Computed values

- LaBi₄AgS₈ (lanthanum bismuth silver sulfide) (space group R3m): DFT-r2SCAN (remark: without LO-TO splitting) top optical phonon 307 cm⁻¹
- LiCo₂Si (lithium cobalt silicide) (space group Fm3̄m): DFT-HSE06 (remark: without LO-TO splitting) top optical phonon 565 cm⁻¹